With DFT (r2SCAN), we obtain for wurtzite-structure AlN with 33.3% of its cation sites occupied by Y ((0001) film, -1% biaxial strain, Al$_{32}$Y$_{16}$N$_{48}$ SQS cell, homogeneous polarization switching via the h-BN-like structure) a spontaneous polarization P$_{s}$ (half the switched charge along c) of 111.6 μC cm⁻².